We ran r2SCAN meta-GGA on orthorhombic Cd₂Au₂O₇ [Imma, No. 74] and found that its crystallographic density D_x is 9.11 g cm⁻³, its ΔE vs. competing phases is 149 meV/atom and its cohesive energy E_c is 3.08 eV/atom.

When Hf5In2B8 [P-6m2] is calculated with r2SCAN meta-GGA, the crystallographic density D_x is 10.73 g cm⁻³, the cohesive energy E_c is 6.62 eV/atom and the total density of states (TDOS) at E_F is 0.302 per eV per atom.

When orthorhombic Er₂TeSe₂ [Immm, No. 71] is calculated with r2SCAN+rVV10, the crystallographic density D_x is 6.74 g cm⁻³ and the ΔE vs. competing phases is 17 meV/atom.

When KTiAs2 [P63/mmc] is calculated with r2SCAN meta-GGA, the crystallographic density D_x is 4.08 g cm⁻³, the ΔE vs. competing phases is 152 meV/atom, the cohesive energy E_c is 3.49 eV/atom and the total density of states (TDOS) at E_F is 0.43 per eV per atom.

We ran r2SCAN+U on monoclinic Ni₅MnO₆ [C2/m, No. 12] and found that its crystallographic density D_x is 6.53 g cm⁻³ and its ΔE vs. competing phases is 8 meV/atom.

We ran r2SCAN meta-GGA on Ti3Si [Pm-3m] and found that its crystallographic density D_x is 4.59 g cm⁻³, its ΔE vs. competing phases is 97 meV/atom, its cohesive energy E_c is 5.12 eV/atom and its total density of states (TDOS) at E_F is 0.84 per eV per atom.

When Pt10As3Te17 [P-1] is calculated with r2SCAN meta-GGA, the crystallographic density D_x is 9.67 g cm⁻³, the ΔE vs. competing phases is 50 meV/atom and the total density of states (TDOS) at E_F is 0.23 per eV per atom.

When Ag16Cd8Ge7SeS32 [P1] (no spin) is calculated with r2SCANh, the crystallographic density D_x is 4.75 g cm⁻³.

When orthorhombic Fe₂Pt₃Al [Pmmm, No. 47] is calculated with r2SCAN meta-GGA, the crystallographic density D_x is 14.27 g cm⁻³, the ΔE vs. competing phases is 20 meV/atom, the cohesive energy E_c is 5.57 eV/atom and the total density of states (TDOS) at E_F is 0.38 per eV per atom.

When Ti2OsIr2Ge2 [I-42d] is calculated with r2SCAN meta-GGA, the crystallographic density D_x is 12.56 g cm⁻³, the ΔE vs. competing phases is 19 meV/atom and the cohesive energy E_c is 6.34 eV/atom.

We ran r2SCAN meta-GGA on orthorhombic Y₂Ni₂Sn [Immm, No. 71] and found that its crystallographic density D_x is 6.93 g cm⁻³, its ΔE vs. competing phases is 19 meV/atom, its cohesive energy E_c is 4.75 eV/atom and its total density of states (TDOS) at E_F is 0.67 per eV per atom.

When tetragonal Fe₂RhPd [P4mm, No. 99] is calculated with r2SCAN meta-GGA, the crystallographic density D_x is 9.89 g cm⁻³, the ΔE vs. competing phases is 100 meV/atom, the cohesive energy E_c is 4.81 eV/atom and the total density of states (TDOS) at E_F is 0.33 per eV per atom.

When tetragonal VNi₁₂CuZn₂ [I4/mmm, No. 139] is calculated with r2SCAN meta-GGA, the crystallographic density D_x is 9.07 g cm⁻³, the ΔE vs. competing phases is 17 meV/atom, the cohesive energy E_c is 4.33 eV/atom and the total density of states (TDOS) at E_F is 0.62 per eV per atom.

When monoclinic ordered Mg₀.₂₅Zn₀.₇₅Te₀.₂₅S₀.₇₅ [Cm, No. 8] is calculated with r2SCAN+rVV10, the crystallographic density D_x is 4.16 g cm⁻³, the ΔE vs. competing phases is 73 meV/atom and the cohesive energy E_c is 3.30 eV/atom.

When tetragonal ThGeO [P4/nmm, No. 129] is calculated with r2SCAN meta-GGA, the crystallographic density D_x is 8.72 g cm⁻³, the ΔE vs. competing phases is 195 meV/atom, the cohesive energy E_c is 6.46 eV/atom and the total density of states (TDOS) at E_F is 0.17 per eV per atom.

We ran revTPSS on tetragonal IrPt [P4/nmm, No. 129] and found that its crystallographic density D_x is 22.15 g cm⁻³ and its total density of states (TDOS) at E_F is 0.99 per eV per atom.

We ran r2SCAN meta-GGA on triclinic ordered Ca₇Sn₀.₅Ge₈.₅O₂₄ [P1, No. 1] and found that its crystallographic density D_x is 4.55 g cm⁻³ and its cohesive energy E_c is 5.33 eV/atom.

When cubic CaNi₅ [F-43m, No. 216] is calculated with r2SCAN meta-GGA, the crystallographic density D_x is 7.04 g cm⁻³, the ΔE vs. competing phases is 163 meV/atom, the cohesive energy E_c is 4.14 eV/atom and the total density of states (TDOS) at E_F is 1.11 per eV per atom. Measurements on CaNi5 (CaCu5 type, P6/mmm) find a density of 6.61 g/cm³ (calculated from lattice parameters).

When hexagonal Ca₃TeSeS [P6₃mc, No. 186] is calculated with r2SCAN+rVV10, the crystallographic density D_x is 3.71 g cm⁻³, the ΔE vs. competing phases is 42 meV/atom and the cohesive energy E_c is 4.70 eV/atom.

When tetragonal CaGaN [P4/nmm, No. 129] is calculated with r2SCAN meta-GGA, the crystallographic density D_x is 4.32 g cm⁻³, the ΔE vs. competing phases is -12 meV/atom, the cohesive energy E_c is 4.10 eV/atom and the total density of states (TDOS) at E_F is 0.14 per eV per atom. Experiment gives CaGaN (phase not stated) a density of 4.29 g/cm³ (tetragonal).

We ran DFT (PBEsol) on cubic RbTaO₃ [Pm-3m, No. 221] and found that its crystallographic density D_x is 8.02 g cm⁻³ and its ΔE vs. competing phases is 12 meV/atom.

When tetragonal Sr₄Sb₂Te [I-42d, No. 122] is calculated with r2SCAN+rVV10, the crystallographic density D_x is 4.87 g cm⁻³, the ΔE vs. competing phases is -33 meV/atom and the cohesive energy E_c is 3.78 eV/atom.

We ran r2SCAN meta-GGA on rhombohedral HgTiTeO₆ [R3, No. 146] and found that its crystallographic density D_x is 7.12 g cm⁻³, its ΔE vs. competing phases is 82 meV/atom and its cohesive energy E_c is 4.30 eV/atom.

We ran r2SCAN+rVV10 on tetragonal ordered Mg₀.₄Cd₀.₆Te₀.₂S₀.₈ [I-4m2, No. 119] and found that its crystallographic density D_x is 4.16 g cm⁻³, its ΔE vs. competing phases is 51 meV/atom and its cohesive energy E_c is 3.29 eV/atom.

When orthorhombic ScTiN [Cmmm, No. 65] is calculated with r2SCAN meta-GGA, the crystallographic density D_x is 4.27 g cm⁻³, the ΔE vs. competing phases is 106 meV/atom, the cohesive energy E_c is 5.86 eV/atom and the total density of states (TDOS) at E_F is 0.50 per eV per atom.

When UB6O12 [R-3] is calculated with r2SCAN meta-GGA, the crystallographic density D_x is 2.86 g cm⁻³, the ΔE vs. competing phases is 98 meV/atom and the cohesive energy E_c is 6.64 eV/atom.

We ran DFT-LDA on hexagonal Zr₂Mo₃C₅ [P-6m2, No. 187] and found that its crystallographic density D_x is 8.14 g cm⁻³, its ΔE vs. competing phases is 30 meV/atom and its total density of states (TDOS) at E_F is 0.20 per eV per atom.

When orthorhombic Ac₂Au [Pnma, No. 62] is calculated with r2SCAN meta-GGA, the crystallographic density D_x is 10.31 g cm⁻³, the ΔE vs. competing phases is 42 meV/atom, the cohesive energy E_c is 4.07 eV/atom and the total density of states (TDOS) at E_F is 0.86 per eV per atom.

We ran r2SCAN meta-GGA on trigonal Sr₃NiCu₂ [P-3m1, No. 164] and found that its crystallographic density D_x is 4.09 g cm⁻³, its ΔE vs. competing phases is 11 meV/atom, its cohesive energy E_c is 3.02 eV/atom and its total density of states (TDOS) at E_F is 0.54 per eV per atom.

We ran r2SCAN meta-GGA on tetragonal BeSiAs₂ [P-4m2, No. 115] and found that its crystallographic density D_x is 4.10 g cm⁻³, its ΔE vs. competing phases is 9 meV/atom and its cohesive energy E_c is 3.83 eV/atom.

We ran r2SCAN+U on trigonal Ca₃Fe₃SbSi₂O₁₄ [P321, No. 150] and found that its crystallographic density D_x is 3.94 g cm⁻³ and its ΔE vs. competing phases is 42 meV/atom.

We ran r2SCAN meta-GGA on orthorhombic Hf₁₀Pt₃B₁₇ [Cmcm, No. 63] and found that its crystallographic density D_x is 12.89 g cm⁻³, its ΔE vs. competing phases is 24 meV/atom, its cohesive energy E_c is 7.26 eV/atom and its total density of states (TDOS) at E_F is 0.17 per eV per atom.